Calculated properties

a-GaZnO (Ga:Zn = 1:5), O atom (bonded to 1 Ga and 2 Zn; 3.93 Å from the defect) at interstitial H (charge +1; as a hydroxyl; nearest metals Zn at 2.4 Å, Zn at 2.5 Å, Zn at 2.6 Å, Zn at 2.6 Å and Ga at 2.8 Å) / r²SCAN (remark: not checked against measurements; a learned potential made the glass; without the cell's charged background, about 0.2 eV higher per unit of positive charge; with the core hole its sign may differ) / initial-state oxygen 1s core-electron binding energy minus its mean value in the film without defects -0.26 eV / change in the atom's initial-state O 1s binding energy on introducing the defect 0.13 eV
α-cristobalite SiO2(101) at a hydroxyl coverage of 4.9 nm⁻² (one OH per silanol Si), reaction Al-O-H* + SiMe3(NMe2) → Al-O-SiMe3* + HNMe2 (next cycle's ligand exchange; following O-H* + AlMe3 → O-AlMe2* + CH4 and then O-AlMe2* + H2O → O-AlMe(OH)* + CH4 and then O-AlMe(OH)* + H2O → O-Al(OH)2* + CH4; the grafted Al is bonded to one O and one OH of the surface), A_cell = 1.63 nm² / rev-vdW-DF2//r2SCAN+rVV10 (remark: not checked against measurements; the starting surface has a lower form) / overall reaction energy ΔE (isolated reactants → isolated products) -0.82 eV / reaction energy from separated reactants to separated products at the most favorable site found -0.91 eV / energy change on going from infinitely separated reactants to surface-bound products, before any desorb -1.01 eV / desorption energy of the gas-phase product 0.20 eV
cleavage by aqueous HCl of the Sn–N bond in a Sn(OH)3-NHSn(OH)3 cluster modeling the oxidized surface of tin nitride, 3 extra explicit H2O, [preassociated etchant] = 1 M, via initial coordination of the entering group to the metal / PBE0-D3(BJ)/SMD//B3LYP-D4 (remark: this method missed its lab check; the metal has fewer neighbors than in many solids, so may react far more easily than its film; the metal may hold too few waters; ωB97M-V's barriers on metals are below measured ones; forms with a further bridge, which can be much lower, were left out) / Gibbs free energy of activation ΔG‡ at 25 °C for the greatest climb from the reactants or any previously reached minimum 64.5 kJ mol⁻¹ / log10 of the per-bond transition state theory rate in s⁻¹ at 25 °C with 1 M preformed etchant complex 1.5
reaction of WOF4 with HBr to form WOBrF3 and HF in the gas phase / CCSD(T)//ωB97X-D3(BJ) (remark: the same calculation in ωB97M-V missed its lab check on activation energies; its basis overbinds saddles with such heavy atoms, so the barrier is probably too low) / ΔH‡(298 K) relative to separated reactants on the singlet surface 42.6 kJ mol⁻¹